Computed values

| Crystal | Space group | System | Method | Remark | Transition level above valence band (+4/+3) [eV] | Transition level below conduction band (+4/+3) [eV] | Transition level above valence band (+3/+2) [eV] | Transition level below conduction band (+3/+2) [eV] | Transition level above valence band (+2/+1) [eV] | Transition level below conduction band (+2/+1) [eV] |
|---|---|---|---|---|---|---|---|---|---|---|
| ordered Hf0.5Zr0.5O2 | #65 | Pd_i defect | HSE06 hybrid DFT | a lower state may be missing; less sure for a partly filled d or f shell; the host's gap may be too narrow; this method missed its lab check | 1.31 | 4.05 | 1.64 | 3.72 | 2.59 | 2.76 |